First-principles data

With r2SCAN+rVV10, we obtain for Ga₂O₃ (0001) [R-3c] covered by AlF₃ (10-11) [R-3c] a separation work of 1.15 J/m^2, a shortest nearest-neighbor distance across the interface of 1.82 angstrom and an interface dipole Δ of 3.59 eV.
With r2SCAN+rVV10, we obtain for MoSe₂ (0001) [P6₃/mmc] covered by SrS (100) [Fm-3m] a separation work of 0.374 J/m^2, a shortest nearest-neighbor distance across the interface of 3.57 angstrom and an interface dipole Δ of -0.221 eV.
With r2SCAN+rVV10, we obtain for Ga₂AsP (001) [P-4m2] [zincblende (100)] covered by SnF₄ (001) [I4/mmm] a separation work of 0.566 J/m^2, a shortest nearest-neighbor distance across the interface of 2.08 angstrom and an interface dipole Δ of 1.77 eV.
Calculations on Si (100) [Fd-3m] covered by CaMg₂Sb₂ (0001) [P-3m1] with r2SCAN+rVV10 yield a separation work of 1.19 J/m^2, a shortest nearest-neighbor distance across the interface of 2.63 angstrom and an interface dipole Δ of -1.60 eV.
Calculations on GaN (10-10) [P6₃mc] covered by SrO (100) [Fm-3m] with r2SCAN+rVV10 yield a separation work of 1.04 J/m^2, a shortest nearest-neighbor distance across the interface of 1.97 angstrom and an interface dipole Δ of -2.81 eV.
With r2SCAN+rVV10, we obtain for Fm-3m Ir(100) on P4/nmm CuMnAs(001) a separation work of 5.34 J/m^2, a shortest nearest-neighbor distance across the interface of 2.67 angstrom and a contact potential of 1.05 eV.
Calculations on ZnS (110) [F-43m] covered by Zn (0001) [P6₃/mmc], lattice match 4 with r2SCAN+rVV10 (remark: this method failed a lab check: work of separation) yield a separation work of 0.377 J/m^2.
Calculations on MoSe₂ (0001) [P6₃/mmc] covered by TlAgTe (001) [Pnma] with r2SCAN+rVV10 yield a separation work of 0.309 J/m^2, a shortest nearest-neighbor distance across the interface of 3.23 angstrom and an interface dipole Δ of -0.216 eV.
With r2SCAN+rVV10, we obtain for Sb₂S₃ (100) [Pnma] covered by PrCd (110) [Pm-3m] (remark: this method failed a lab check: work of separation) a separation work of 1.49 J/m^2.
Calculations on P63mc CdBr2(0001) [4H polytype] on P4mm PbTiO3(100) with r2SCAN+rVV10 yield a separation work of 0.296 J/m^2, a shortest nearest-neighbor distance across the interface of 3.10 angstrom and an interface dipole Δ of -0.161 eV.
With r2SCAN+rVV10, we obtain for Ti₅Si₄ (001) [P4₁2₁2] covered by LaS (100) [Fm-3m] a separation work of 1.59 J/m^2, a shortest nearest-neighbor distance across the interface of 2.40 angstrom and a contact potential of -1.60 eV.
Calculations on Fm-3m Pt(111) on R-3m B6O(0001) with r2SCAN+rVV10 (remark: this method failed a lab check: work of separation) yield a separation work of 4.71 J/m^2.
With r2SCAN+rVV10, we obtain for ThOTe (001) [P4/nmm] covered by BiOI (001) [P4/nmm] a separation work of 0.336 J/m^2, a shortest nearest-neighbor distance across the interface of 4.06 angstrom and an interface dipole Δ of -0.147 eV.
Calculations on La (0001) [P6₃/mmc] covered by Ag (111) [Fm-3m] with r2SCAN+rVV10 yield a separation work of 2.25 J/m^2, a shortest nearest-neighbor distance across the interface of 2.99 angstrom and a contact potential of 1.11 eV.
With r2SCAN+rVV10, we obtain for Cs₂O (0001) [R-3m] covered by BaMg₂Sb₂ (0001) [P-3m1] a separation work of 0.260 J/m^2, a shortest nearest-neighbor distance across the interface of 3.78 angstrom and an interface dipole Δ of 1.41 eV.
Calculations on R-3c Al2O3(01-12) on Pmc21 AlInN2(010) [wurtzite (10-10)] with r2SCAN+rVV10 yield a separation work of 1.39 J/m^2, a shortest nearest-neighbor distance across the interface of 1.97 angstrom and an interface dipole Δ of -0.186 eV.
Calculations on InN (11-20) [P6₃mc] covered by MgO (100) [Fm-3m] with r2SCAN+rVV10 yield a separation work of 0.856 J/m^2, a shortest nearest-neighbor distance across the interface of 2.25 angstrom and an interface dipole Δ of -0.591 eV.
Calculations on P63/mmc MoS2(0001) on R-3 ZnSnF6(01-12) with r2SCAN+rVV10 yield a separation work of 0.186 J/m^2, a shortest nearest-neighbor distance across the interface of 2.98 angstrom and an interface dipole Δ of -0.172 eV.
With r2SCAN+rVV10, we obtain for Fm-3m NaBr(100) on P63/mmc BN(0001), fit 2 a separation work of 0.240 J/m^2, a shortest nearest-neighbor distance across the interface of 3.50 angstrom and an interface dipole Δ of 0.197 eV.
Calculations on La₂Hf₂O₇ (110) [Fd-3m] covered by NaCl (110) [Fm-3m] with r2SCAN+rVV10 yield a separation work of 0.556 J/m^2, a shortest nearest-neighbor distance across the interface of 2.28 angstrom and an interface dipole Δ of 0.521 eV.
With r2SCAN+rVV10, we obtain for CaWO₄ (001) [I4₁/a] covered by Ir (100) [Fm-3m] (remark: this method failed a lab check: work of separation) a separation work of 1.06 J/m^2.
Calculations on V₃B₄ (001) [Immm] covered by IrO₂ (100) [P4₂/mnm] with r2SCAN+rVV10 yield a separation work of 5.28 J/m^2, a shortest nearest-neighbor distance across the interface of 1.77 angstrom and a contact potential of 1.94 eV.
Calculations on ZnP₂ (001) [P4₃2₁2] covered by GaF₃ (01-12) [R-3c] with r2SCAN+rVV10 yield a separation work of 1.04 J/m^2, a shortest nearest-neighbor distance across the interface of 2.08 angstrom and an interface dipole Δ of 2.75 eV.
Calculations on InTaO₄ (010) [P2/c] covered by ZnSb₂O₆ (101) [P4₂/mnm] with r2SCAN+rVV10 yield a separation work of 1.26 J/m^2, a shortest nearest-neighbor distance across the interface of 1.97 angstrom and an interface dipole Δ of 0.312 eV.